Calculated properties

1. (100)-oriented tetragonal Nb6WPd surface (I4/mmm), 6.9 Å thick layer: DFT (PBEsol) density of states within about 0.2 eV of the Fermi level 1.300 states/eV per atom
2. monoclinic Ga6PAs2Sb3 (Cm): hybrid DFT (HSE06) mean distance from Ga to its 4 nearest neighbours 2.544 Å